Computed values

WPt₃ in P4/mmm, tetragonal by HSE -> E_form -0.29 eV/atom
Cs2Pb2Cl5Br in Amm2 by GGA-PBEsol -> E_form -1.54 eV/atom